First-principles data

Compound	System	Functional	Remark	Result
amorphous In-Ga-Zn-O (In:Ga:Zn = 4:1:1)	O atom (of those within 4 Å) whose 1s level changes most at an O vacancy (charge 0)	r²SCAN with half a core hole	such values missed their lab check; a learned potential made the glass; some sites may ionize in a larger cell; some sites aren't minima in HSE06; some sites include a lasting rearrangement of the glass	1σ width of the distribution of O K-edge spectral centroids over 25 absorbing sites 0.34 eV; site-averaged O K-edge NEXAFS centroid for the 4 atoms with a first coordination shell of 2 In and 1 Ga (528–548 eV window, 1 eV broadening, calibrated to the experimental peak position of ZnO) 538.59 eV; site-averaged O K-edge NEXAFS centroid for the 3 atoms with a first coordination shell of 2 In and 1 Zn (528–548 eV window, 1 eV broadening, calibrated to the experimental peak position of ZnO) 538.45 eV; O K-edge XAS centroid (528–548 eV, 1 eV broadening, calibrated to the measured ZnO peak, averaged over the 3 O sites bonded to 3 In) 538.28 eV; site-averaged O K-edge NEXAFS centroid for the 3 atoms with a first coordination shell of 3 In and 1 Zn (528–548 eV window, 1 eV broadening, calibrated to the experimental peak position of ZnO) 538.32 eV; O K-edge XAS centroid (528–548 eV, 1 eV broadening, calibrated to the measured ZnO peak, averaged over the 6 O sites bonded to 4 In) 538.15 eV
amorphous In-Ga-Zn-O (In:Ga:Zn = 2:1:2)	O atom (of those within 4 Å) whose 1s level changes most at an O vacancy (charge +2)	r²SCAN with a full core hole	such values missed their lab check; a learned potential made the glass; some sites include a lasting rearrangement of the glass	1σ width of the distribution of O K-edge spectral centroids over 31 absorbing sites 0.23 eV; site-averaged O K-edge NEXAFS centroid for the 3 atoms with a first coordination shell of 2 In and 1 Ga (528–548 eV window, 1 eV broadening, calibrated to the experimental peak position of ZnO) 538.55 eV; 5-site mean of the normalised first moment M_1/M_0 of the O K-edge XAS for absorbers bonded to 2 In, 1 Ga and 1 Zn (528–548 eV integration window, 1 eV broadening, calibrated against the measured ZnO peak) 538.33 eV; site-averaged O K-edge NEXAFS centroid for the 3 atoms with a first coordination shell of 2 In and 2 Zn (528–548 eV window, 1 eV broadening, calibrated to the experimental peak position of ZnO) 538.29 eV; site-averaged O K-edge NEXAFS centroid for the 3 atoms with a first coordination shell of 3 In and 1 Zn (528–548 eV window, 1 eV broadening, calibrated to the experimental peak position of ZnO) 538.42 eV; 4-site mean of the normalised first moment M_1/M_0 of the O K-edge XAS for absorbers bonded to 1 In, 1 Ga and 1 Zn (528–548 eV integration window, 1 eV broadening, calibrated against the measured ZnO peak) 538.51 eV